According to r2SCAN+rVV10, the reaction O-Si(nPr)Cl2* + H → O-Si(nPr)Cl* + HCl (ligand's removal by a hydrogen atom; following O-H* + Si(nPr)Cl3 → O-Si(nPr)Cl2* + HCl; the grafted Si is bonded to one O of the surface) on α-cristobalite SiO2(101) with 4.9 single Si-OH groups per nm² (1.63 nm² cell) has a Bader net atomic charge on the reacting Si atom, transition state of 2.63 e, a Bader net atomic charge on the reacting Cl atom, transition state of -0.48 e and a Bader net atomic charge on the reacting H atom, transition state of 0.14 e.